Computed values

With r2SCAN, we obtain for a (10-14) grain boundary in ruthenium with sulfur occupying interstice 2 and replacing the host atom at the spacious site a segregation energy per defect of -1.83 eV, a boundary energy of -0.272 J/m², an excess volume of 1.05 Å and a specific resistance of 0.9062 fΩ m².

Calculations on a Σ19(116) grain boundary in Cu with S for its roomy atom and S for its tight atom with PET-MAD (a learned potential) yield a segregation energy per defect of 0.177 eV and an excess volume of 1.05 Å.

With r2SCAN (our DFT code, on a learned potential's structure, coarse mesh), we obtain for a (20-21) grain boundary in ruthenium doped interstitially with carbon at position 1 a segregation energy per defect of -0.953 eV and a boundary energy of 0.373 J/m².

Calculations on a Σ11(113) grain boundary in Cu with C in hole 1 and C in hole 3 and its roomy atom taken out, in a 2-fold cell with PET-MAD (a learned potential) yield a segregation energy per defect of -0.876 eV, a boundary energy of -0.745 J/m² and an excess volume of 0.737 Å.

With PET-MAD (a learned potential, grain ang: 18, relaxed ang: 13), we obtain for a Σ3(111) grain boundary in Mo with S in hole 1 a segregation energy per defect of -1.89 eV, a boundary energy of 0.0389 J/m² and an excess volume of 0.721 Å.

Calculations on a Σ3 (110) twist boundary in copper with the host atom at the open site removed with r2SCAN (our DFT code, relaxing) yield a segregation energy per defect of -0.0815 eV, a boundary energy of 1.47 J/m², an excess volume of 0.557 Å and a specific resistance of 0.2599 fΩ m².

With PET-MAD (a learned potential), we obtain for a Σ3(111) grain boundary in Mo with C in hole 1 a segregation energy per defect of -1.60 eV, a boundary energy of 0.306 J/m² and an excess volume of 0.364 Å.

With PET-MAD (a learned potential, grain ang: 16, relaxed ang: 12), we obtain for a Σ7(0001) Ru twist boundary co-doped with O (interstitial site 1) and S (spacious substitutional site) a segregation energy per defect of -1.32 eV, a boundary energy of 0.145 J/m² and an excess volume of 0.475 Å.

With r2SCAN (our DFT code, relaxing), we obtain for the Ru (10-13) GB (2× cell) with V_Ru (loose site) + V_Ru (tight site) a segregation energy per defect of -0.365 eV, a boundary energy of 2.62 J/m², an excess volume of 0.584 Å and a specific resistance of 0.6169 fΩ m².

Calculations on a Σ9(221) grain boundary in Mo with its roomy atom taken out with r2SCAN (VASP, on a learned potential's structure, coarse mesh) yield a segregation energy per defect of -0.508 eV and a boundary energy of 3.74 J/m².

With r2SCAN, we obtain for the Σ19(331) GB of Rh with S_i (site 1) + N_Rh (loose site) a segregation energy per defect of -0.972 eV, a boundary energy of -0.715 J/m², an excess volume of 1.60 Å and a specific resistance of 0.6889 fΩ m².

With PET-MAD (a learned potential), we obtain for a (10-12) GB in Ru containing B interstitials at sites 1, 2 and 3 a segregation energy per defect of -1.09 eV and an excess volume of 1.15 Å.

With r2SCAN (our DFT code, relaxing), we obtain for the Cu Σ5(310) GB with interstitial C (site 2), substitutional S (loose site) and a vacancy (tight site) a segregation energy per defect of -0.815 eV, a boundary energy of -0.0539 J/m², an excess volume of 1.40 Å and a specific resistance of 0.9333 fΩ m².

With PET-MAD (a learned potential), we obtain for a Σ11(113) grain boundary in Rh with Si for its tight atom, in a 2-fold cell a segregation energy per defect of -0.102 eV, a boundary energy of 0.363 J/m² and an excess volume of 0.662 Å.

Calculations on the second Ir Σ13(510) GB structure with a tight-site vacancy with PET-MAD (a learned potential) yield a segregation energy per defect of -2.20 eV, a boundary energy of 1.71 J/m² and an excess volume of 0.361 Å.

With PET-MAD (a learned potential), we obtain for a Σ = 9 (221) grain boundary in Ir with solute S in interstitial void 1 a segregation energy per defect of -1.01 eV, a boundary energy of 0.438 J/m² and an excess volume of 0.634 Å.